Calculated properties

Task: estimate the HSE06 hybrid DFT result for Tl2Se5 [C2/m, no. 12].
Answer: calculated smallest direct gap 1.044 eV

Q: What does HISS give for Ti5Sn [Cmmm, no. 65]?
A: The calculated E_g is 0.00 eV.

Q: What does rVV10 give for C7H6N2 [P21, no. 4]?
A: The CBM effective mass is 2.84 m_0.

Task: estimate the r2SCAN meta-GGA result for MgCdZn2O4 [I-4m2].
Answer: calculated E_g 0.90 eV

Q: What does DFT (PBEsol) give for Ni5CuAl4 [P4/mmm] (remark: without LO-TO splitting)?
A: The highest Γ-point phonon frequency is 371 cm⁻¹.

Q: What does DFT-LDA give for magnesium metasilicate ilmenite (-4.5% [1-100] uniaxial strain, lateral dimensions fixed)?
A: The calculated smallest direct gap is 6.694 eV.
When unstrained MgSiO3 (enstatite, Pbca) is measured, the band gap is 8.8 eV (300 K, normal-incidence specular reflectance).

Q: What does RPA@r²SCAN give for Na2AlH5 [P4/mmm]?
A: The enthalpy of formation is -0.23 eV/atom.

Task: estimate the N12 result for antiperovskite Sr3SnO (sheared by +1.5% between the [110] and [001] axes).
Answer: strain energy per atom 0.809 meV atom⁻¹ and shear stress component 0.647 GPa

Task: estimate the OFR2 result for ordered In0.8Ga0.2Sb [I-4, no. 82].
Answer: calculated E_g 0.00 eV
When In0.8Ga0.2Sb (alloy, F-43m) is measured, the band gap is 0.23 eV (polycrystal, 300 K, electrical and optical).

Task: estimate the MACE-MPA-0 (machine-learned potential) result for PbB2S4 [I422, no. 97].
Answer: bulk elastic modulus 46 GPa

Task: estimate the DFT (PBEsol) result for W5AlN6 [P3m1, no. 156] (remark: without LO-TO splitting).
Answer: highest Γ-point phonon frequency 799 cm⁻¹

Q: What does DFT (PBEsol) give for spinel cadmium indium oxide (external pressure of 4 GPa)?
A: The CBM effective mass is 0.17 m_0.

Q: What does r2SCAN meta-GGA give for Ru3Ni [P4/mmm]?
A: The lowest zone-center optical phonon frequency (negative if imaginary) is 142.7 cm⁻¹.

Q: What does LAK give for Zr2NiAsP [P63/mmc, no. 194]?
A: The calculated E_g is 0.00 eV.

Q: What does LC-ωPBE give for ZnMn2SnO6 [R3, no. 146] (spins antiparallel between neighbouring (0001) planes)?
A: The max. atomic spin moment m_s is 4.304 μB.

Q: What does vdW-DF2 give for ordered NaSe0.5S0.5 [P63mc, no. 186]?
A: The CBM effective mass is 0.37 m_0.

Q: What does r²SCAN+rVV10 give for FeNb2S6 [Cm] (-1.6% uniaxial strain along [010])?
A: The calculated E_g is 1.20 eV.

Q: What does HSE06 hybrid DFT give for ordered In0.4Ga0.6P [Imm2, no. 44] (biaxially strained by -1.6% in the (100) plane)?
A: The calculated E_g is 1.93 eV.
In experiments on In0.4Ga0.6P (alloy, F-43m), the optical gap is 1.85 eV (continuous film 3-3.5 nm thick on GaP(111), made by In ion implantation and annealing, optical absorption edge extrapolation).

Task: estimate the PET-OMat-S (machine-learned potential) result for Sr4IrAg3 [R-3m, no. 166].
Answer: V/N 28.3 Å^3/atom

Task: estimate the PBEsol+SOC result for Fe2Ga2Te5 [P-3m1, no. 164] (remark: not the ground state).
Answer: magnetic moment 0.69 Bohr magnetons per atom

Q: What does HSE06 hybrid DFT give for stannite-type Cu2HgGeS4?
A: The calculated smallest direct gap is 1.178 eV.
As measured, Cu2HgGeS4 (high-temperature orthorhombic, Pmn21) has a band gap of 1.6 eV.

Q: What does rev-vdW-DF2 give for PtTa2Te6 [C2/m, no. 12]?
A: The V/N is 26.5 Å^3/atom.

Task: estimate the rVV10 result for La2Pd4Al3Si [P-4m2] (remark: doubtful).
Answer: average DOS within approximately ±0.2 eV of the Fermi level 0.634 states/eV per atom

Q: What does LDA+U give for SrNiCl6 [R-3]?
A: The calculated E_g is 0.64 eV.